* BaNiGa2 [Cmcm], (001) surface, 3.5 Å film: HSE06 (remark: doubtful: it includes the strain energy of another functional's geometry) surface formation energy 1.0 J/m2
* LiTiFePt [F4̄3m, No. 216], (110) facet, film thickness 8.3 Å: PET-OMat-S (machine-learned potential) surface formation energy 1.6 J/m2
* SrRh₂Al₂ [P4/nmm, No. 129], (100) facet, film thickness 4.3 Å: LDA (remark: doubtful: it includes the strain energy of another functional's geometry) surface formation energy 1.5 J/m2
* AgBi₂Se₃Cl [P2₁/m, No. 11], (010) facet, film thickness 4.1 Å: PET-MAD-S 1.6 (machine-learned potential) surface formation energy 0.2 J/m2
* V₂In [I4/mmm, No. 139], (110) facet, film thickness 8.9 Å: r2SCAN surface formation energy 2.0 J/m2
* InGa₃AsSb₃ [R3m, No. 160], (112̄0) facet, film thickness 8.6 Å: LDA (remark: doubtful: it includes the strain energy of another functional's geometry) surface formation energy 0.6 J/m2
* Mg₅HfAu₆ [C2/m, No. 12], (100) facet, film thickness 20.9 Å: r2SCAN surface formation energy 0.9 J/m2
* ZrTiCoPd [P4mm], (110) surface, 6.3 Å film: PBEsol surface formation energy 1.8 J/m2
* TaPt2Si3 [Pmc21], (010) surface, 9.3 Å film: PBEsol surface formation energy 2.6 J/m2
* Ti₅Ge [Cmmm, No. 65], (100) facet, film thickness 3.9 Å: PBEsol surface formation energy 1.8 J/m2
* Zr8N3O2 [C2/m], (110) surface, 16.5 Å film: vdW-DF3-opt2 (remark: doubtful: it includes the strain energy of another functional's geometry) surface formation energy 2.0 J/m2
* CaNi₄Sb₂ [I4/mcm, No. 140], (100) facet, film thickness 7.6 Å: r2SCAN+rVV10 surface formation energy 1.5 J/m2